compound; system; theory; remark; result
amorphous InGaZnO₄ with an O vacancy, quenched at a rate of 270 K/ps; mean over 4 sites with 2 In + 1 Ga around the O site, Fermi level at the conduction band minimum, against ½O2; HSE; "a learned potential made the glass; not checked against measurements; some of its traps are shallow in r2SCAN, and may ionise in a larger cell"; formation energy of the defect in the 0 charge state 3.12 eV
SiC(CH₃)(NCH₃)₂ on the (101̄1) surface of ruthenium; -; r2SCAN+rVV10//rev-vdW-DF2; the same calculation in rev-vdW-DF2 missed its lab check; formation energy ΔEf with respect to gaseous CH₄, NH₃, SiH₄ and H₂ 1.63 eV
CH₂N on the (110) surface of molybdenum; -; rev-vdW-DF2; this method missed its lab check; formation energy (gas-phase references: CH₄, NH₃, H₂) -0.14 eV
an O vacancy near the interface of amorphous SiO2 on amorphous InGaZnO4; 6.4 Å into the amorphous InGaZnO4 from interface 1, at a site bonded to 1 Ga + 1 In + 1 Zn, Fermi level at the VBM of amorphous InGaZnO4, against O2 molecules; HSE; "one site in one model; a nearby site is lower; a lower state of another sort isn't counted; a lower structure may be missing; not checked against measurements"; formation energy, charge state +2 -1.56 eV
substitutional fluorine impurity (F_O) in amorphous In-Ga-Zn-O of composition In:Ga:Zn = 3:2:1; at an O site originally bonded to Ga at 1.98 Å, Ga at 2.11 Å, In at 2.12 Å, In at 2.19 Å, Fermi level at the conduction band minimum, against ½F2 and ½O2; HISS; "a learned potential made the glass; not checked against measurements; one site in one model; in a larger cell the conduction band may take its electrons"; formation energy of the defect in the -1 charge state 0.94 eV
SiF₃ adsorbed on the F-precovered (14.5 nm⁻²), Si-terminated (112) surface of tetragonal MoSi₂; 1.24 nm² cell; rev-vdW-DF2; "this method missed its lab check on clean surfaces; the surface itself rearranges; the layer rearranges into a higher form than its reference, and a lower one may exist; an adsorbed state may be short-lived; the layer has a lower arrangement that the search missed; may include a further rebuilding of the surface"; "formation energy (gas-phase references: HF, SiH₄, H₂) -3.35 eV; ΔE_ads relative to the clean surface (positive = weaker adsorption) 1.27 eV"
amorphous gallium zinc oxide (1:1 Ga:Zn) with one O replaced by Cl; at an O site originally bonded to Ga at 1.84 Å, Ga at 1.89 Å, Zn at 1.91 Å, Fermi level at the conduction band minimum, against ½Cl2 and ½O2; HISS; "a learned potential made the glass; not checked against measurements; one site in one model; includes a lasting rearrangement of the glass"; formation energy of the defect in the -1 charge state 2.17 eV
N on O's site in amorphous In-Ga-Zn oxide (In:Ga:Zn = 2:1:2); at an O site originally bonded to Zn at 1.96 Å, In at 2.10 Å, In at 2.18 Å, In at 2.33 Å, Fermi level at the conduction band minimum, against ½N2 and ½O2; HISS; "a learned potential made the glass; not checked against measurements, and a related check on crystals missed; a single hole may be bound too weakly; one site in one model; may include the glass's own relaxation"; formation energy of the defect in the 0 charge state 4.82 eV